Calculated properties

corundum (Al2O3), nearest-neighbor Ge_Al–v_O pair, charge 0, spin 1/2, about C1 symmetry, nucleus: Al with 5 O at 1.82 to 1.98 Å, 3.18 Å from the atom with the most spin by PBEsol on HSE06 geometries (remark: the isotropic part lacks core polarization) -> isotropic component of the aluminum-27 hyperfine interaction 115 MHz, ²⁷Al anisotropic hyperfine constant b (A∥ = a + 2b) 8.27 MHz
wurtzite AlN (space group P6_3mc), nearest-neighbor v_Al–H_i pair, charge 0, spin 1, about Cs symmetry, nucleus: Al with 4 N at 1.87 to 1.89 Å, 1.89 Å from the atom with the most spin, mean of 2 alike by PBEsol on HSE06 geometries (remark: the isotropic part lacks core polarization) -> isotropic component of the aluminum-27 hyperfine interaction -9.32 MHz, ²⁷Al anisotropic hyperfine constant b (A∥ = a + 2b) 0.68 MHz
alpha-quartz SiO2 (space group P3221), Al on Si's site next to interstitial F, charge -1, spin 1/2, about C1 symmetry, nucleus: Al with 4 O at 1.70 to 1.83 Å, part of the defect, 1.83 Å from the atom with the most spin by PBEsol on HSE06 geometries (remark: the isotropic part lacks core polarization) -> isotropic component of the aluminum-27 hyperfine interaction -6.60 MHz, ²⁷Al anisotropic hyperfine constant b (A∥ = a + 2b) 1.79 MHz